Calculated properties

Task: estimate the r2SCAN molecular dynamics result for the recoil ejection of AlF from the surface of rearranged form of amorphous Al2O3 with F, then modified (O replaced by 2 F: 1.8 per nm²) (13.15 eV kick of the AlF group as a whole away from the surface along its normal, attached through 1 Al-O and 3 Al-F bonds, Al 1.46 Å below the topmost atom, 1.11 nm² cell at 0 K, one trajectory) (remark: a learned potential made the glass).
Answer: polar emission angle of AlF2 on clearing the surface 25 degrees, lateral kinetic energy of AlF2 as it clears the surface 0.30 eV, E_kin (rot. + vib.) of the outgoing AlF2 as it escapes the surface 0.46 eV, kinetic energy E_k of the slab as the AlF2 comes free of the surface 1.47 eV and largest displacement of any substrate atom when the AlF2 fragment breaks free of the surface 1.37 Å

Task: estimate the r2SCAN molecular dynamics result for the recoil ejection of W from the surface of clean W(110) surface after addition of 21.2 H/nm² (W given 10.82 eV along the outward surface normal, 10 W-W and 4 W-H bonds to the rest of the surface, Δz = 1.21 Å below the highest atom, 0.85 nm² cell, 0 K, single run).
Answer: polar emission angle of WH4 on clearing the surface 1 degrees, lateral kinetic energy of WH4 as it clears the surface 0.00 eV, E_kin (rot. + vib.) of the outgoing WH4 as it escapes the surface 0.45 eV, kinetic energy E_k of the slab as the WH4 comes free of the surface 1.14 eV and largest displacement of any substrate atom when the WH4 fragment breaks free of the surface 2.74 Å

Task: estimate the r2SCAN molecular dynamics result for the recoil ejection of HfF from the surface of fluorinated monoclinic HfO2(-111), with 18.3 F per nm² (kick along the outward normal to the group HfF as a whole with ligands that it shared with its neighbours, which has 4 Hf-O, 3 Hf-F and 1 F-Hf bonds to the surface and whose Hf lies 2.72 Å below the highest atom, 1.31 nm² cell at 0 K, one trajectory after a recoil of 22.25 eV) (remark: may be off, as the trajectory didn't conserve energy well).
Answer: polar emission angle of HfF2O on clearing the surface 24 degrees, lateral kinetic energy of HfF2O as it clears the surface 0.35 eV, E_kin (rot. + vib.) of the outgoing HfF2O as it escapes the surface 1.09 eV, kinetic energy E_k of the slab as the HfF2O comes free of the surface 5.33 eV and largest displacement of any substrate atom when the HfF2O fragment breaks free of the surface 4.08 Å